DFT results

LAK predicts that Mg2SeTe (space group P4/mmm) has an average volume per atom of 24 Å3/atom. DFT (r2SCAN) gives ordered Mg0.25Zn0.75S (space group P-43m, no. 215) (in the Zn3CdS4 lattice) an avg. NN distance rNN of 2.377 Å and a mean Mg-site bond distance (CN = 4) of 2.447 Å. optB88-vdW predicts that ordered Hf0.75Zr0.25Cl2 (space group R3m, no. 160) has an average volume per atom of 21 Å3/atom. WC predicts that Cu2CoSiSe4 (space group Fmm2, no. 42) has a calculated Eg of 0.0 eV.